{"formula": "HfTiW2O8", "sg": "P1, no. 1", "xc": "DFT-r2SCAN", "mass density [g/cm3]": 9.498, "average distance from each atom to its closest neighbor [Å]": 2.020, "cell parameter a [Å]": 4.961, "cell parameter along the b axis [Å]": 4.982, "lattice parameter c [Å]": 5.225, "average distance from Hf to its 7 nearest neighbors [Å]": 2.116}
{"formula": "NbWMo2Te8", "sg": "P-6m2, no. 187", "xc": "rVV10", "mass density [g/cm3]": 7.644, "average distance from each atom to its closest neighbor [Å]": 2.785, "cell parameter a [Å]": 3.631, "lattice parameter c [Å]": 28.34, "average distance from W to its 6 nearest neighbors [Å]": 2.774, "average distance from Nb to its 6 nearest neighbors [Å]": 2.823}
{"formula": "LiTaO3", "sg": "R-3c, no. 167", "xc": "DFT-PBE", "mass density [g/cm3]": 7.186, "average distance from each atom to its closest neighbor [Å]": 1.990, "cell parameter a [Å]": 5.228, "lattice parameter c [Å]": 13.82, "average distance from Ta to its 6 nearest neighbors [Å]": 1.999, "expt.": "a = 5.22, c = 13.763 Å (trigonal); LiTaO3 (R3c): density 7.454 g/cm³"}
{"formula": "Ge3Sn3P5N3", "sg": "P-6, no. 174", "xc": "DFT-PBE", "mass density [g/cm3]": 4.341, "average distance from each atom to its closest neighbor [Å]": 2.167, "cell parameter a [Å]": 9.872, "lattice parameter c [Å]": 3.495, "average distance from N to its 3 nearest neighbors [Å]": 2.035, "average distance from P to its 3 nearest neighbors [Å]": 2.436}
{"formula": "HfZrBr2Cl6", "sg": "P1, no. 1", "xc": "PBE+D3(BJ)", "mass density [g/cm3]": 3.707, "average distance from each atom to its closest neighbor [Å]": 2.418, "cell parameter a [Å]": 6.283, "cell parameter along the b axis [Å]": 6.439, "lattice parameter c [Å]": 7.500, "mean nearest-neighbour distance of Cl [Å]": 2.407}
{"formula": "Sr4Sb4Bi3P", "sg": "I4mm, no. 107", "xc": "DFT-r2SCAN", "mass density [g/cm3]": 5.965, "average distance from each atom to its closest neighbor [Å]": 2.905, "cell parameter a [Å]": 6.634, "lattice parameter c [Å]": 18.92, "mean nearest-neighbour distance of P [Å]": 2.448, "mean nearest-neighbour distance of Bi [Å]": 2.855}
{"formula": "Mg2ZnCd3O6", "sg": "Cm, no. 8", "xc": "DFT (LDA)", "mass density [g/cm3]": 5.621, "average distance from each atom to its closest neighbor [Å]": 2.002, "cell parameter a [Å]": 17.69, "cell parameter along the b axis [Å]": 3.353, "lattice parameter c [Å]": 5.451, "β angle of the conventional unit cell [°]": 90.25}
{"formula": "SiGe5N8", "sg": "Pm", "xc": "DFT-PBEsol", "mass density [g/cm3]": 4.955, "average distance from each atom to its closest neighbor [Å]": 1.807, "cell parameter a [Å]": 7.973, "cell parameter along the b axis [Å]": 3.054, "lattice parameter c [Å]": 7.988, "β angle of the conventional unit cell [°]": 119.9}
{"formula": "Ti3Co3SiGe2", "sg": "P-6, no. 174", "xc": "DFT-PBE", "mass density [g/cm3]": 6.726, "average distance from each atom to its closest neighbor [Å]": 2.424, "cell parameter a [Å]": 6.114, "lattice parameter c [Å]": 3.765, "average distance from Ge to its 9 nearest neighbors [Å]": 2.524, "average distance from Si to its 9 nearest neighbors [Å]": 2.496}
{"formula": "CaMgF4", "sg": "P4/mmm", "xc": "DFT-PBEsol", "mass density [g/cm3]": 3.345, "average distance from each atom to its closest neighbor [Å]": 2.213, "average distance from Ca to its 8 nearest neighbors [Å]": 2.296, "average distance from Mg to its 8 nearest neighbors [Å]": 2.196}
{"formula": "In2GaAlSe4S2", "sg": "P1, no. 1", "xc": "DFT-PBE", "mass density [g/cm3]": 5.134, "average distance from each atom to its closest neighbor [Å]": 2.512, "cell parameter a [Å]": 6.599, "cell parameter along the b axis [Å]": 6.623, "lattice parameter c [Å]": 7.052, "average distance from Se to its 4 nearest neighbors [Å]": 2.694}
{"formula": "W2Nb2SeS3Te4", "sg": "P3m1, no. 156", "xc": "rVV10", "mass density [g/cm3]": 7.260, "average distance from each atom to its closest neighbor [Å]": 2.610, "cell parameter a [Å]": 3.491, "lattice parameter c [Å]": 26.85, "average distance from S to its 3 nearest neighbors [Å]": 2.483, "average distance from Se to its 3 nearest neighbors [Å]": 2.611}
{"formula": "CuAu-ordered Ga2AsP", "xc": "DFT-PBEsol", "mass density [g/cm3]": 4.776, "average distance from each atom to its closest neighbor [Å]": 2.387, "average distance from P to its 4 nearest neighbors [Å]": 2.373, "average distance from As to its 4 nearest neighbors [Å]": 2.431}
{"formula": "In2AlGa3As6", "sg": "C2, no. 5", "xc": "DFT-PBEsol", "mass density [g/cm3]": 5.185, "average distance from each atom to its closest neighbor [Å]": 2.489, "cell parameter a [Å]": 5.794, "cell parameter along the b axis [Å]": 17.47, "lattice parameter c [Å]": 5.793, "β angle of the conventional unit cell [°]": 90.05}
{"formula": "InAl2N3", "sg": "R3", "xc": "DFT-PBE", "mass density [g/cm3]": 4.740, "average distance from each atom to its closest neighbor [Å]": 1.943, "cell parameter a [Å]": 5.665, "lattice parameter c [Å]": 15.94, "average distance from In to its 4 nearest neighbors [Å]": 2.134}
{"formula": "Au2Hg6SO3", "sg": "Pmm2", "xc": "PBE+D3(BJ)", "mass density [g/cm3]": 11.28, "average distance from each atom to its closest neighbor [Å]": 2.247, "cell parameter a [Å]": 6.563, "cell parameter along the b axis [Å]": 7.731, "lattice parameter c [Å]": 4.867, "average distance from O to its 2 nearest neighbors [Å]": 2.070}